We ran TASK on copper interstitial near the heterointerface of an amorphous Al2O3 film on amorphous InGa3Zn2O8 (depth of 1.0 Å in amorphous InGa3Zn2O8 from interface 2, 4 O neighbor(s) in charge state +3, 2 O neighbor(s) in charge state +1) (remark: one site in one model; shallow levels aren't counted; includes a wider rearrangement of the stack; the defect moves or rebonds away from this site) and found that its stable defect charge at EF − EV = 0, with EV that of a-InGa3Zn2O8 is 3 e and its stable charge q with the Fermi energy at the amorphous InGa3Zn2O8 conduction-band edge is 1 e.

When oxygen vacancy with incorporated nitrogen near the interface between amorphous HfO2 and the amorphous InGa3Zn2O8 beneath it (within non-crystalline InGa3Zn2O8, 2.5 Å from interface no. 1) is calculated with TASK (remark: one site in one model; shallow levels aren't counted; includes a wider rearrangement of the stack; a more oxidized form may be more stable; its depth differs with its charge), the stable defect charge at EF − EV = 0, with EV that of a-InGa3Zn2O8 is 5 e.